Computed values

ωB97M-V without VV10//ωB97X-D3(BJ) run on gaseous WO2(OH)2, name: dihydroxodioxotungsten (remark: not checked against measurements) finished: mean static electronic polarizability ⟨α⟩ = 7.66 Å^3
ωB97M-V without VV10//ωB97X-D3(BJ) run on gaseous PH2Me, name: methylphosphine (remark: not checked against measurements) finished: mean static electronic polarizability ⟨α⟩ = 6.34 Å^3
ωB97M-V without VV10//ωB97X-D3(BJ) run on gaseous H2Se, name: hydrogen selenide (remark: not checked against measurements) finished: mean static electronic polarizability ⟨α⟩ = 4.64 Å^3
ωB97M-V without VV10//ωB97X-D3(BJ) run on gaseous CoCl2Br, name: bromodichlorocobalt (remark: not checked against measurements) finished: mean static electronic polarizability ⟨α⟩ = 13.4 Å^3
ωB97M-V without VV10//ωB97X-D3(BJ) run on gaseous TaH5, name: tantalum pentahydride (remark: not checked against measurements) finished: mean static electronic polarizability ⟨α⟩ = 7.36 Å^3
ωB97M-V without VV10//ωB97X-D3(BJ) run on gaseous HfCp(OMe)3, name: (cyclopentadienyl)trimethoxohafnium (remark: not checked against measurements) finished: mean static electronic polarizability ⟨α⟩ = 21.2 Å^3
ωB97M-V without VV10//ωB97X-D3(BJ) run on gaseous Zn(vinyl)2, name: divinylzinc (remark: not checked against measurements) finished: mean static electronic polarizability ⟨α⟩ = 11.3 Å^3
ωB97M-V without VV10//ωB97X-D3(BJ) run on gaseous Si(nBu)F2, name: butyldifluorosilicon (remark: not checked against measurements) finished: mean static electronic polarizability ⟨α⟩ = 11.7 Å^3